DFT results

Crystal & Symmetry & Functional & Result \\
\hline
Ni2O(PO4) & Pnma & r2SCAN meta-GGA & bulk modulus 159 GPa \\
ZnZrGe₂ & P4/mmm & r2SCAN meta-GGA & magnetization M 0.0 μB per atom \\
BaAg2 & Imma & r2SCAN meta-GGA & ΔH_f -0.3 eV atom⁻¹ \\
ZrCu₂Se₂S & C2/m & r2SCAN meta-GGA & computed bandgap 0.7 eV \\